Crystal & System & Method & Remark & Result \\
\hline
MoO(OH)Br$_2$* → MoO$_2$Br$_2$* + H* on Mo(110) & - & RPBE//rev-vdW-DF2 & this method puts whole depositions too far uphill & reaction energy relative to isolated adsorbed species, without coadsorbate interactions -1.04 eV \\
cyclo[C(C(CH$_2$)(CH$_3$))CHCHC(CH$_2$)CHCH]* + O* → cyclo[C(C(CH)(CH$_3$))CHCHC(CH$_2$)CHCH]* + OH* on Ru(0001) & - & optB88-vdW//rev-vdW-DF2 & not checked against measurements & reaction energy relative to isolated adsorbed species, without coadsorbate interactions 0.53 eV \\
bare (100) face of TiN & reaction MoF6 → MoF6* (between the inhibitors) at a full inhibitor layer of ethanol (bound by EtOH → C2H5O* + ½ H2; 6.7 per nm²), 1.78 nm² cell & r2SCAN+rVV10 & not checked against measurements & energy change of reaction from isolated reactants to adsorbed products -2.52 eV \\
the reaction OH* → H* + O* on Rh(111) precovered with 7.9 O per nm² & 1.01 nm² cell & optB88-vdW//rev-vdW-DF2 & not checked against measurements; the layer rearranges into a higher form than its reference, and a lower one may exist; the search may have missed a lower arrangement of the layer & reaction energy relative to isolated adsorbed species, without coadsorbate interactions 0.43 eV \\
hydrogen-passivated silicon (111) surface & reaction SiHSiH3(g) + H* → SiH2(SiH3)* (insertion in a surface bond) at a surface Si atom, 1.15 nm² cell & RPBE//r2SCAN+rVV10 & not checked against measurements; a structure isn't fully relaxed & energy of reaction, from isolated reactants to product -2.28 eV \\
reaction Co(tmeda)Cl2* + SiI3* → Co(tmeda)Cl* + SiClI3* on Co/Si-terminated CoSi(100) & tmeda: tetramethylethylenediamine & optB88-vdW//rev-vdW-DF2 & this method puts whole depositions too far uphill; an adsorbate has partly split & reaction energy relative to isolated adsorbed species, without coadsorbate interactions 0.40 eV \\
reaction CH3NH* → CH2NH* + H* on Si-terminated ZrSi2(021) (axes c < a < b) & - & optB88-vdW//rev-vdW-DF2 & not checked against measurements & reaction energy relative to isolated adsorbed species, without coadsorbate interactions 0.53 eV \\
amorphous SiO2 with 4.1 OH per nm² & reaction O-H* + Ru(EtCp)(NC4H4) → O-Ru(EtCp)* + pyrrole (Ru(EtCp)(NC4H4) = (ethylcyclopentadienyl)(pyrrolyl)ruthenium) at a full inhibitor layer of bis(dimethylamino)dimethylsilane (bound by SiMe2(NMe2)2 + H* → SiC4H12N* + C2H7N; 2.1 per nm²), 1.45 nm² cell & HSE06-D3(BJ)//r2SCAN+rVV10 & not checked against measurements; one patch of a glass that a learned potential made; the slab has a lower form & energy change of reaction from isolated reactants to adsorbed products 0.59 eV; reaction energy including product desorption, relative to the separated reactants 1.28 eV \\
H-terminated Si(001)-(2×1) apart from the reaction site, with one subsurface Ge atom directly below the reaction site & reaction Cl* + H* → HCl(g) (recombinative desorption) at the two atoms of one dimer (Si-Cl and Si-H), 2.36 nm² cell & r2SCAN+rVV10 & not checked against measurements & energy change of reaction, final state = separated products 3.07 eV \\
elementary step CH$_3$NC(CH$_3$)N* → CH$_3$CNCH$_3$* + N* on the Ru/Si-terminated (110) surface of RuSi in the CsCl structure type & - & optB88-vdW//rev-vdW-DF2 & not checked against measurements & reaction energy relative to isolated adsorbed species, without coadsorbate interactions 0.20 eV \\
amorphous HfO2 with 6.7 OH per nm² & reaction O-H* + Hf(NMe2)4 → O-Hf(NMe2)3* + HNMe2 (Hf(NMe2)4 = tetrakis(dimethylamido)hafnium) at a full inhibitor layer of 1,2,4-triazole (bound by triazole + OH* → C2H2N3* + H2O; 4.2 per nm²), less one molecule per cell,, 1.19 nm² cell & r2SCAN+rVV10 & not checked against measurements; one patch of a glass that a learned potential made & energy change of reaction from isolated reactants to adsorbed products -1.66 eV; reaction energy including product desorption, relative to the separated reactants -1.41 eV \\
reaction Ti(N(CH3)2)(Cp)* → Ti(N(CH3)2)* + (Cp)* on Si-terminated TiSi(210) (axes b < c < a) & - & rev-vdW-DF2 & this method puts whole depositions too far uphill & reaction energy relative to isolated adsorbed species, without coadsorbate interactions 1.40 eV \\
the reaction AlH2Br* → AlHBr* + H* on Al-terminated Al3Ti(110) & - & RPBE//rev-vdW-DF2 & this method puts whole depositions too far uphill & reaction energy relative to isolated adsorbed species, without coadsorbate interactions 0.10 eV \\
clean W(110) & reaction SiMe3(NHSiMe3) → hmds* + H* (by N-H scission; SiMe3(NHSiMe3) = hexamethyldisilazane), 1.13 nm² cell & optB88-vdW//r2SCAN+rVV10 & not checked against measurements & ΔE, separated reactants → adsorbed products, annealed surface -1.27 eV \\
splitting of chemisorbed SiBr$_2$I into adsorbed SiBr$_2$ and an iodine adatom on Si-terminated MoSi$_2$(112) with the tetragonal structure & - & optB88-vdW//rev-vdW-DF2 & not checked against measurements & reaction energy relative to isolated adsorbed species, without coadsorbate interactions -0.38 eV \\
CH$_3$NH* → CH$_3$* + NH* on Ir(111) & - & optB88-vdW//rev-vdW-DF2 & not checked against measurements & reaction energy relative to isolated adsorbed species, without coadsorbate interactions -0.27 eV \\
CHCC(ads) → CH(ads) + C2(ads) on mixed-terminated (Co/Si) CoSi$_2$(110) & - & RPBE//rev-vdW-DF2 & not checked against measurements & reaction energy relative to isolated adsorbed species, without coadsorbate interactions 0.43 eV \\
dissociation of Al(CH$_3$CH(CH$_2$)CH$_3$)2(Me-amd)* into Al(CH$_3$CH(CH$_2$)CH$_3$)2* and Me-amd* on Al/Rh-terminated RhAl(110) & Me-amd: N,N'-dimethylacetamidinate & optB88-vdW//rev-vdW-DF2 & this method puts whole depositions too far uphill & reaction energy relative to isolated adsorbed species, without coadsorbate interactions -0.11 eV \\
amorphous Al$_2$O$_3$ with 7.2×10¹⁴ OH/cm² & reaction O-H* + AlMe2(OiPr) → O-AlMe2* + iPrOH (AlMe2(OiPr) = isopropoxodimethylaluminium), 1.11 nm² cell & HSE06-D3(BJ)//r2SCAN+rVV10 & not checked against measurements; includes a surface proton's move; one patch of a glass that a learned potential made; the slab has a lower form & energy change of reaction from isolated reactants to adsorbed products -2.41 eV; reaction energy including product desorption, relative to the separated reactants -1.85 eV; desorption energy E$_{des}$ of the gas-phase product 0.56 eV \\
CH$_3$N(CH$_2$)CH$_2$CH(CH$_3$)O* → CH$_3$N(CH)CH$_2$CH(CH$_3$)O* + H* on Ni(111) & - & rev-vdW-DF2 & not checked against measurements & reaction energy relative to isolated adsorbed species, without coadsorbate interactions -0.10 eV \\
amorphous Ta$_2$O$_5$ with 4.7×10¹⁴ OH/cm² & reaction O-H* + Hf(NMe2)4 → O-Hf(NMe2)3* + HNMe2 (Hf(NMe2)4 = tetrakis(dimethylamido)hafnium), 1.27 nm² cell & HSE06-D3(BJ)//r2SCAN+rVV10 & not checked against measurements; one patch of a glass that a learned potential made; the slab has a lower form & energy change of reaction from isolated reactants to adsorbed products -2.75 eV; reaction energy including product desorption, relative to the separated reactants -1.95 eV; desorption energy E$_{des}$ of the gas-phase product 0.80 eV \\
CH$_3$CCHCCH$_3$* → CH$_3$CCHCCH$_2$* + H* on Al/Ir-terminated IrAl(110) & - & optB88-vdW//rev-vdW-DF2 & not checked against measurements & reaction energy relative to isolated adsorbed species, without coadsorbate interactions 0.42 eV \\